Sn2GeS5Se, sheet; MACE-MPA-0 (machine-learned potential) (remark: doubtful: the cell and its end members may not have kept one structure); mixing enthalpy ΔH_mix with respect to Sn3S5Se and Ge3S5Se in the same 2D structure: 6.155 meV per atom